Mg6Ga3Si2Ge (C2), -1.6% biaxial strain in the (001) plane | HSE06 | theoretical VBM–CBM gap 0.00 eV
FeNi2MgN (#123) | r2SCAN | theoretical VBM–CBM gap 0.00 eV
Be2SbN3 (Cmc21), on the lattice of Be2PN3 | GW (G0W0 from r2SCAN) | theoretical VBM–CBM gap 4.11 eV
BeMg4SSe4 (#160) | r2SCAN+D4+SOC | theoretical VBM–CBM gap 3.20 eV
ScInAl2N4 (R-3m), at 10 GPa | DD-RSH-CAM | theoretical VBM–CBM gap 3.09 eV
ZrCd2 (Fddd), on the lattice of ZrSn2 | HSE06 | theoretical VBM–CBM gap 0.00 eV
RbAg2AuS2 (#12), under biaxial strain of +1.6% in the (010) plane, other dimensions fixed | DD-RSH-CAM+SOC | theoretical VBM–CBM gap 3.36 eV
La3AuGa2 (P4/mmm) | HSE06 | theoretical VBM–CBM gap 0.00 eV
Ir5ZnAl4 (#123) | LAK | theoretical VBM–CBM gap 0.00 eV
cubic Laves phase YNi2 | HSE06 | theoretical VBM–CBM gap 0.00 eV
NaICl (P1) | HISS | theoretical VBM–CBM gap 3.42 eV
Ti4Ni3 (#191) | vdW-DF3-opt1 | theoretical VBM–CBM gap 0.00 eV